Computed values

Calculations on the cesium cadmium gold sulfide CsCdAuS₂ (Cmme) with G₀W₀@r2SCAN (with r2SCAN's spin-orbit coupling added) yield a calculated G0W0+SOC direct band gap of 3.67 eV and a calculated offset of the smallest direct gap above the band gap in G0W0 with SOC of 0.14 eV.
With G₀W₀@r2SCAN, we obtain for tetrafluoroammonium tetrafluoroborate ((NF₄)(BF₄)) (Pbcm) a calculated G0W0+SOC direct band gap of 10.91 eV and a calculated offset of the smallest direct gap above the band gap in G0W0 with SOC of 0.08 eV.
With G₀W₀@r2SCAN (with r2SCAN's spin-orbit coupling added), we obtain for MgZnSi₂P₄ (I4̄) a calculated G0W0+SOC direct band gap of 2.22 eV and a calculated offset of the smallest direct gap above the band gap in G0W0 with SOC of 0.00 eV.
With G₀W₀@r2SCAN (with r2SCAN's spin-orbit coupling added), we obtain for Zn₅SeS₄ (I4̄) a calculated G0W0+SOC direct band gap of 3.47 eV and a calculated offset of the smallest direct gap above the band gap in G0W0 with SOC of 0.00 eV.
With G₀W₀@r2SCAN (with r2SCAN's spin-orbit coupling added), we obtain for the rubidium vanadium oxide Rb₃V₅O₁₄ (P31m) a calculated G0W0+SOC direct band gap of 3.81 eV and a calculated offset of the smallest direct gap above the band gap in G0W0 with SOC of 0.08 eV.
Calculations on Ag2CdSnSe2S2 (C2) with G₀W₀@r2SCAN (with r2SCAN's spin-orbit coupling added) yield a calculated G0W0+SOC direct band gap of 0.98 eV and a calculated offset of the smallest direct gap above the band gap in G0W0 with SOC of 0.00 eV.
With G₀W₀@r2SCAN (with r2SCAN's spin-orbit coupling added), we obtain for bismuth niobate (BiNbO₄) (P1̄) a calculated G0W0+SOC direct band gap of 4.04 eV and a calculated offset of the smallest direct gap above the band gap in G0W0 with SOC of 0.00 eV.
With G₀W₀@r2SCAN (with r2SCAN's spin-orbit coupling added), we obtain for Bi3O2Se3 (I4/mmm) a calculated G0W0+SOC direct band gap of 0.57 eV and a calculated offset of the smallest direct gap above the band gap in G0W0 with SOC of 0.00 eV.
With G₀W₀@r2SCAN (with r2SCAN's spin-orbit coupling added), we obtain for BaCaGe (Pnma) a calculated G0W0+SOC direct band gap of 0.75 eV and a calculated offset of the smallest direct gap above the band gap in G0W0 with SOC of 0.00 eV.
Calculations on zinc blende ZnS (F4̄3m) with G₀W₀@r2SCAN (with r2SCAN's spin-orbit coupling added) yield a calculated G0W0+SOC direct band gap of 3.71 eV and a calculated offset of the smallest direct gap above the band gap in G0W0 with SOC of 0.00 eV.
Calculations on the strontium gold oxide SrAu₂O₄ (I4₁/a) with G₀W₀@r2SCAN (with r2SCAN's spin-orbit coupling added) yield a calculated G0W0+SOC direct band gap of 3.21 eV and a calculated offset of the smallest direct gap above the band gap in G0W0 with SOC of 0.00 eV.
With G₀W₀@r2SCAN (with r2SCAN's spin-orbit coupling added), we obtain for Tl₂HfSeS₂ (P2₁/m) a calculated G0W0+SOC direct band gap of 1.71 eV and a calculated offset of the smallest direct gap above the band gap in G0W0 with SOC of 0.39 eV.
Calculations on K2(SH)I (P21/m) with G₀W₀@r2SCAN (with r2SCAN's spin-orbit coupling added) yield a calculated G0W0+SOC direct band gap of 6.11 eV and a calculated offset of the smallest direct gap above the band gap in G0W0 with SOC of 0.00 eV.
Calculations on the lead titanium tin oxide PbTi₂SnO₆ (Amm2) with G₀W₀@r2SCAN (with r2SCAN's spin-orbit coupling added) yield a calculated G0W0+SOC direct band gap of 3.03 eV and a calculated offset of the smallest direct gap above the band gap in G0W0 with SOC of 0.00 eV.
With G₀W₀@r2SCAN (with r2SCAN's spin-orbit coupling added), we obtain for the gold indium aluminum oxide Au₂InAlO₄ (P3̄m1) a calculated G0W0+SOC direct band gap of 2.90 eV and a calculated offset of the smallest direct gap above the band gap in G0W0 with SOC of 1.70 eV.
With G₀W₀@r2SCAN, we obtain for orthorhombic inverse perovskite Ca₃SiO (Pnma) a calculated G0W0+SOC direct band gap of 0.84 eV and a calculated offset of the smallest direct gap above the band gap in G0W0 with SOC of 0.00 eV.
Calculations on the calcium tin oxide Ca₂Sn₃O₈ (C2/m) with G₀W₀@r2SCAN (with r2SCAN's spin-orbit coupling added) yield a calculated G0W0+SOC direct band gap of 5.27 eV and a calculated offset of the smallest direct gap above the band gap in G0W0 with SOC of 0.30 eV.
Calculations on Al₄As₂O₉ (Pbam) with G₀W₀@r2SCAN (with r2SCAN's spin-orbit coupling added) yield a calculated G0W0+SOC direct band gap of 6.55 eV and a calculated offset of the smallest direct gap above the band gap in G0W0 with SOC of 0.09 eV.
With G₀W₀@r2SCAN (with r2SCAN's spin-orbit coupling added), we obtain for tetragonal tungsten trioxide (P4/nmm) a calculated G0W0+SOC direct band gap of 1.70 eV and a calculated offset of the smallest direct gap above the band gap in G0W0 with SOC of 0.02 eV.
Calculations on the calcium cadmium telluride CaCd₂Te₃ (Cc) with G₀W₀@r2SCAN (with r2SCAN's spin-orbit coupling added) yield a calculated G0W0+SOC direct band gap of 2.41 eV and a calculated offset of the smallest direct gap above the band gap in G0W0 with SOC of 0.00 eV.
Calculations on zinc-blende MgSe (F-43m) with G₀W₀@r2SCAN (with r2SCAN's spin-orbit coupling added) yield a calculated G0W0+SOC direct band gap of 4.50 eV and a calculated offset of the smallest direct gap above the band gap in G0W0 with SOC of 0.00 eV.
With G₀W₀@r2SCAN (with r2SCAN's spin-orbit coupling added), we obtain for Mg₂GeSe₄ (I4̄2m) a calculated G0W0+SOC direct band gap of 3.83 eV and a calculated offset of the smallest direct gap above the band gap in G0W0 with SOC of 0.14 eV.
With G₀W₀@r2SCAN (with r2SCAN's spin-orbit coupling added), we obtain for Cd4BeTe5 (I-4) a calculated G0W0+SOC direct band gap of 1.90 eV and a calculated offset of the smallest direct gap above the band gap in G0W0 with SOC of 0.00 eV.
With G₀W₀@r2SCAN (with r2SCAN's spin-orbit coupling added), we obtain for BeGeAs2 (I-42d) a calculated G0W0+SOC direct band gap of 1.80 eV and a calculated offset of the smallest direct gap above the band gap in G0W0 with SOC of 0.37 eV.
Calculations on the strontium calcium oxide SrCa₅O₆ (C2/m) with G₀W₀@r2SCAN (with r2SCAN's spin-orbit coupling added) yield a calculated G0W0+SOC direct band gap of 6.60 eV and a calculated offset of the smallest direct gap above the band gap in G0W0 with SOC of 0.32 eV.
Calculations on AgIn3P2Te2 (P-4m2) with G₀W₀@r2SCAN (with r2SCAN's spin-orbit coupling added) yield a calculated G0W0+SOC direct band gap of 0.60 eV and a calculated offset of the smallest direct gap above the band gap in G0W0 with SOC of 0.00 eV.
With G₀W₀@r2SCAN (with r2SCAN's spin-orbit coupling added), we obtain for Cd₃Te₂Se (Cmc2₁) a calculated G0W0+SOC direct band gap of 1.58 eV and a calculated offset of the smallest direct gap above the band gap in G0W0 with SOC of 0.00 eV.
With G₀W₀@r2SCAN (with r2SCAN's spin-orbit coupling added), we obtain for the magnesium cadmium telluride MgCdTe₂ (P4̄m2) a calculated G0W0+SOC direct band gap of 2.62 eV and a calculated offset of the smallest direct gap above the band gap in G0W0 with SOC of 0.00 eV.
Calculations on LiGe₃P₃ (Pbam) with G₀W₀@r2SCAN (with r2SCAN's spin-orbit coupling added) yield a calculated G0W0+SOC direct band gap of 1.82 eV and a calculated offset of the smallest direct gap above the band gap in G0W0 with SOC of 0.22 eV.
With G₀W₀@r2SCAN (with r2SCAN's spin-orbit coupling added), we obtain for the magnesium mercury zinc sulfide MgHgZn₂S₄ (I4̄2m) a calculated G0W0+SOC direct band gap of 3.04 eV and a calculated offset of the smallest direct gap above the band gap in G0W0 with SOC of 0.00 eV.
Calculations on Zn₃Se₂S (Cc) with G₀W₀@r2SCAN (with r2SCAN's spin-orbit coupling added) yield a calculated G0W0+SOC direct band gap of 2.92 eV and a calculated offset of the smallest direct gap above the band gap in G0W0 with SOC of 0.00 eV.
With G₀W₀@r2SCAN (with r2SCAN's spin-orbit coupling added), we obtain for the barium tin sulfide BaSn₂S₃ (P2₁/m) a calculated G0W0+SOC direct band gap of 2.17 eV and a calculated offset of the smallest direct gap above the band gap in G0W0 with SOC of 0.00 eV.